Computed values

Q: What does r2SCAN + a Boltzmann size-effect model give for CaCu2Si2 (I4/mmm, No. 139) (single-crystalline, (100) top surface, in-plane current with I ⟂ [010], specularity parameter p = 0 at all surfaces) (remark: not checked against measurements; its bulk resistivity comes from a calculation that missed its lab check)?
A: The thin-film resistivity at 295 K (5 nm thick) is 14.3 μΩ cm, the thin-film resistivity at 295 K (10 nm thick) is 10.9 μΩ cm and the thin-film resistivity at 295 K (20 nm thick) is 8.93 μΩ cm.

Q: What does ωB97X-D3(BJ) give for gaseous AlHF2 (name: difluorohydridoaluminium)?
A: The Hirshfeld charge on the Al atom is 0.72 e, the Hirshfeld charge on the H atom is -0.13 e and the Hirshfeld charge on each F atom is -0.30 e.

Q: What does r2SCAN+rVV10//rev-vdW-DF2 give for CHNH(a) → CH(a) + NH(a) on the (110) face of CsCl-prototype RuSi terminated by both Ru and Si (remark: the same calculation in rev-vdW-DF2 missed its lab check)?
A: The activation barrier from the adsorbed reactant is 1.13 eV.

Q: What does transition-state theory on rev-vdW-DF2//r2SCAN+rVV10 give for the reaction RuO4 → RuO3* + O* at a full inhibitor layer of 1,2,4-triazole (bound by triazole → C2H2N3* + ½ H2; 5.6 per nm²) on clean TiN(100) surface (at a gas pressure of 10 Pa, in a 1.78 nm² simulation cell) (remark: not checked against measurements; from a constrained structure, not a true saddle; the top may be a constrained point on the way into the layer; with estimated vibrations)?
A: The Arrhenius activation energy of the reaction from the adsorbed state (250 °C) is 1.69 eV, the log10 of the rate constant of the reaction from the adsorbed state in s⁻¹ (250 °C) is -4.2, the log10 of the reverse rate constant in s⁻¹ (250 °C) is -6.3 and the log10 of the reaction probability per collision (250 °C) is -16.9.

Q: What does CCSD(T)//PBE0-D3(BJ) give for the gas-phase reaction InMe2(dmp) + H2O → InMe(OH)(dmp) + CH4 (dmp: 3-dimethylaminopropyl) (remark: not checked against measurements)?
A: The reaction enthalpy at 298 K is -72.5 kJ/mol.

Q: What does DFT-HSE06 give for an O vacancy with added H near the interface of amorphous Al2O3 on β-Ga2O3(-201) (1.1 Å into the β-Ga2O3 from interface 1) (remark: one site in one model)?
A: The net spin moment (charge state +1) is 0.00 μB, the length of the H atom's shortest bond, to Ga (charge state +1) is 1.735 Å and the intrinsic atomic orbital (IAO) charge of the H atom (charge state +1) is -0.16 e.

Task: estimate the rev-vdW-DF2 result for the Pt_Al defect 2.7 Å beneath the Al-terminated (110) surface of γ-TiAl (Miller indices in the 4-atom cell setting) (remark: this method missed its lab check on pure metals).
Answer: substitution energy (Pt taken from solid Pt, Al returned to solid Al) -1.27 eV and segregation energy (from the like site 5.5 Å deep, negative if this site is favored) -0.08 eV

Task: estimate the ωB97X-D3(BJ) result for gaseous SO(OH)⁻ (singlet, anion of: hydroxooxosulfur).
Answer: zero-point energy 0.452 eV

Task: estimate the ωB97M-V/SMD//B3LYP-D4 with 12 explicit outer waters result for the aqueous [Zr(H2NSO3)(OH)3(H2O)3] complex (capped octahedral, singlet, ligand bound by 1 sulfuryl O; ligand, in any protonation state: sulfamate).
Answer: total intrinsic atomic orbital charge on the outer waters 0.04 e

Task: estimate the DD-PBE0 on HSE06 geometries result for a vacancy–H defect pair (Vac_{O}–H_{i}) in monoclinic hafnium(IV) oxide (charge -2, spin 1/2, on the O site with 4 Hf at a mean 2.20 Å, about C1 symmetry, nucleus: Hf with 7 O at 2.05 to 2.33 Å and 1 H at 2.49 Å, 5.67 Å from the atom with the most spin) (remark: hardly checked against measurements for such a metal; the orbital term is left out, and may be large; the isotropic part lacks core polarization).
Answer: isotropic ¹⁷⁷Hf hyperfine coupling a 11.7 MHz and axial ¹⁷⁷Hf hyperfine coupling b (A∥ = a + 2b) 0.22 MHz

Task: estimate the RPBE on r2SCAN geometries result for the O recoil in aluminum(III) oxide (structure: corundum, PKA coordination: 4 Al, cell: 190 atoms, temperature: 0 K, recoil angle to a bond axis: ~3° (away from that neighbor), angle from head-on to a bonded neighbor: 45°, angle to c axis: 60°, impact parameter: 1.0 Å (O atom 4.5 Å ahead), recoil energy: 35.7 eV, one trajectory) (remark: not checked against measurements).
Answer: energy stored in the relaxed damage 11.22 eV

Q: What does ωB97X-D3(BJ) give for gaseous PO(OMe)2⁺ (singlet, cation of: dimethoxooxophosphorus)?
A: The shortest P-O distance (center to ligand) is 1.437 Å, the longest P-O distance (center to ligand) is 1.511 Å, the smallest O-P-O angle is 107 degrees and the largest O-P-O angle is 127 degrees.